Simulation summary

## Nb5B6 (Cmmm), neutral vacant B site, Wyckoff position 4j (0, 0.46, 0.5), B-rich limit
r²SCAN results
energy of formation: 1.53 eV

## vanadyl molybdate (P4/n), neutral vacant O site, 2c site (0.25, 0.25, 0.73), under O-rich conditions
r2SCAN+U+rVV10 results
energy of formation: 2.69 eV

## Ga7AlO12 (P-1), neutral Al vacancy, Al-rich
r²SCAN results
energy of formation: 13.39 eV

## high quartz (silicon dioxide), neutral vacant O site, O-rich conditions
r²SCAN results
energy of formation: 5.81 eV

## TaRu7 (P-6m2), neutral Ru vacancy, site 3j at 0.5 0.5 0, Ru-rich
r²SCAN results
energy of formation: 2.50 eV

## ordered Ga0.5Al0.5As0.5P0.5 (R3m), neutral vacant As site, As-rich conditions
r²SCAN results
energy of formation: 4.01 eV

## AlTiN2 (P4/mmm), neutral vacant Ti site, Ti-rich conditions
r²SCAN results
energy of formation: 1.80 eV

## Li4La3Ge4 (Immm), neutral Li vacancy, Li-rich
r²SCAN results
energy of formation: 1.52 eV

## Ba3Sn2O7 (I4/mmm), neutral Sn vacancy, Sn-rich
r²SCAN results
energy of formation: 9.98 eV

## indium monoxide (I4/mmm), neutral vacant O site, O-rich conditions
r²SCAN results
energy of formation: 4.39 eV

## Zr2AlC MAX phase, neutral vacant Al site, Al-rich conditions
r²SCAN results
energy of formation: 2.41 eV

## wadeite-type Rb2SnSi3O9, neutral vacant O site, Wyckoff 12i, x = 0.03, y = 0.78, z = 0.61, oxygen-rich growth
r²SCAN results
energy of formation: 5.37 eV